Relaxed structures from a DFT study of the aqueous cleavage of the Si-Si bond of Si(OH)-Si at a corner of a ten-atom cage cut from silicon and capped with H, as on a (111) face (a cluster model of silicon) by acid hydrolysis with H3O⁺; 3 further explicit waters

They can include metastable forms and fragments. Learned potentials proposed many of the starting structures.

The reactants' complex (25 H, 5 O and 10 Si atoms, charge +1, singlet), relaxed in B3LYP-D4 in a continuum of water:
40
pbc="F F F"
O 1.469 -1.113 1.573
Si 0.251 -0.147 0.909
Si -1.632 -0.081 2.314
Si -3.27 1.316 1.372
Si -2.389 3.476 1.107
Si -0.511 3.401 -0.3
Si -1.133 2.542 -2.395
Si -2.031 0.387 -2.142
Si -3.902 0.479 -0.728
Si -0.401 -1.003 -1.183
Si 1.126 2.016 0.659
O 3.219 -3.963 -0.035
O 0.942 -3.762 1.535
O 3.711 -1.487 0.315
O 3.705 -0.142 -1.881
H 1.246 -2.079 1.664
H -2.176 -1.459 2.482
H -1.243 0.425 3.66
H -4.457 1.364 2.274
H -3.422 4.37 0.514
H -2.003 4.034 2.433
H 0.05 4.773 -0.466
H 0.057 2.489 -3.29
H -2.142 3.439 -3.024
H -2.43 -0.153 -3.475
H -4.486 -0.883 -0.575
H -4.942 1.361 -1.326
H -0.937 -2.382 -1.004
H 0.782 -1.093 -2.085
H 1.533 2.549 1.989
H 2.334 1.978 -0.212
H 2.994 -4.204 -0.948
H 2.874 -1.235 0.833
H 2.374 -4.024 0.472
H 0.932 -4.256 2.371
H 0.089 -3.955 1.113
H 3.701 -0.957 -0.562
H 3.578 -2.489 0.098
H 2.898 -0.338 -2.385
H 3.64 0.806 -1.674

The products' complex (25 H, 5 O and 10 Si atoms, charge +1, singlet), relaxed in B3LYP-D4 in a continuum of water:
40
pbc="F F F"
O 2.997 -1.497 1.273
Si 1.661 -0.531 1.002
Si 1.675 1.381 2.374
Si -0.24 2.631 1.846
Si -2.121 1.293 2.277
Si -2.139 -0.569 0.845
Si -2.146 0.062 -1.426
Si -1.745 2.35 -1.776
Si -0.063 3.268 -0.419
Si -3.739 3.523 -1.375
Si -0.238 -1.881 1.267
O 1.497 -1.917 -2.595
O 1.604 -0.055 -0.602
O 1.95 -4.213 -1.699
O 3.02 -4.116 0.558
H -3.56 4.972 -1.658
H 1.667 0.95 3.798
H 2.909 2.177 2.123
H -0.297 3.854 2.696
H -2.066 0.824 3.69
H -3.37 2.082 2.103
H -3.357 -1.385 1.119
H -3.485 -0.254 -1.999
H -1.15 -0.754 -2.17
H -1.377 2.557 -3.207
H 1.28 2.873 -0.929
H -0.149 4.752 -0.51
H -4.151 3.37 0.044
H -4.833 3.004 -2.239
H -0.26 -2.402 2.661
H -0.181 -3.034 0.328
H 0.6 -1.872 -2.964
H 1.523 -1.225 -1.888
H 3.051 -3.174 0.863
H 2.145 0.694 -0.903
H 3.875 -1.097 1.385
H 2.575 -4.645 -2.308
H 1.758 -3.241 -2.061
H 2.398 -4.169 -0.742
H 2.483 -4.586 1.216
